{"formula": "Pd2Au5In4", "sg": "P2/m", "xc": "r²SCAN", "absorption of a small sphere in water (400 to 700 nm) [μm²/μm³]": 20, "absorption of a small sphere in water (700 to 1350 nm) [μm²/μm³]": 2.4}
{"formula": "cubic quadruple perovskite CaMn7O12", "xc": "r2SCAN+U", "absorption of a small sphere in water (400 to 700 nm) [μm²/μm³]": 12, "absorption of a small sphere in water (700 to 1350 nm) [μm²/μm³]": 19}
{"formula": "MgPdZn11", "sg": "C2/m", "xc": "r²SCAN", "interband ε2 (3 eV)": 12, "interband ε2 (5 eV)": 3.3}
{"formula": "tetragonal Li2IrPdN", "sg": "No. 123", "xc": "r²SCAN", "energy of formation [eV/atom]": -0.36}
{"formula": "Cs3AgCr2O8", "sg": "P-3m1", "xc": "HSE06", "calculated band gap [eV]": 4.16}
{"formula": "monoclinic Au2IBr", "sg": "No. 13", "xc": "r2SCAN+rVV10", "nearest neighbours (Au–Br) [Å]": 2.47, "nearest neighbours (Au–I) [Å]": 2.57}
{"formula": "trigonal KTl3(SeO3)2", "sg": "No. 164", "xc": "r²SCAN", "hole mass (in the ab plane) [m_e]": 8.7, "hole mass (along c) [m_e]": 0.71}
{"formula": "orthorhombic SrPdSnSb", "sg": "No. 63", "xc": "r2SCAN+rVV10", "quadrupole coupling size (Sb) [MHz]": 357, "highest NQR line (Sb) [MHz]": 96.9}
{"formula": "cubic MoCrFe4", "sg": "No. 216", "xc": "r²SCAN", "plasma frequency [eV]": 3.17, "rms Fermi velocity [×10⁵ m/s]": 2.93, "resistivity times mean free path [×10⁻¹⁶ Ω m²]": 15.6, "spin polarisation of current [%]": 23}
{"formula": "Rb3AlS3", "sg": "C2/m", "xc": "r2SCAN+rVV10 shifted to the HSE06 gap", "refractive index at long wavelengths": 1.85, "electronic permittivity": 3.41, "refractive index at 589 nm": 1.90, "birefringence at long wavelengths": 0.036, "birefringence at 589 nm": 0.042, "Abbe number": 23}
{"formula": "C11H11F5O3S", "sg": "P-1", "xc": "r2SCAN+rVV10", "distance to the next valence band [eV]": 0.29}
{"formula": "ScRuRhGa", "sg": "F-43m", "xc": "r²SCAN", "electrons per atom (filled shells, Sc 3d)": 1.8, "band centre from the Fermi level (filled shells, Sc 3d) [eV]": -2.28, "electrons per atom (filled shells, Ru 4d)": 7.5, "band centre from the Fermi level (filled shells, Ru 4d) [eV]": -1.65, "electrons per atom (filled shells, Rh 4d)": 8.4, "band centre from the Fermi level (filled shells, Rh 4d) [eV]": -2.37}